Q: What does HSE06-D3(BJ)//r2SCAN+rVV10 give for the reaction O-[C3H9Si]* + Ta(NtBu)(NMe2)3 → O-Ta(NtBu)(NMe2)2* + [C3H9Si]NMe2 (Ta(NtBu)(NMe2)3 = (tert-butylimido)tris(dimethylamido)tantalum) at a full inhibitor layer of (dimethylamino)trimethylsilane (bound by SiMe3(NMe2) + H* → SiC3H9* + C2H7N; 2.8 per nm²) on a-SiO2 slab with 4.1 surface OH per nm² (slab cell with a surface area of 1.45 nm²) (remark: not checked against measurements; from a constrained structure, not a true saddle; one patch of a glass that a learned potential made; the slab has a lower form)?
A: The transition-state energy relative to the separated reactants is 2.02 eV and the activation barrier from the adsorbed state is 2.78 eV.

Task: estimate the rev-vdW-DF2//r2SCAN+rVV10 result for the reaction HfCl4 → HfCl3* + Cl* at a full inhibitor layer of phenylphosphonic acid (bound by PhPO3H2 → PC6H6O3* + ½ H2; 2.0 per nm²), less one molecule per cell, on clean tungsten (110) surface (slab cell with a surface area of 1.48 nm²) (remark: not checked against measurements; other bonds change too).
Answer: transition-state energy relative to the separated reactants -3.12 eV, E_TS(inhibited) − E_TS(uninhibited), each at its best site -0.50 eV and reaction energy with the products still adsorbed, referenced to the separated reactants -3.18 eV